BaSr2MgO [P4/mmm] was studied in LAK (remark: doubtful: the cell and its end members may not have kept one structure), where its ΔE_mix vs. Pm3̄m Ba₃MgO and Pm3̄m Sr₃MgO equals 1.336 meV atom⁻¹.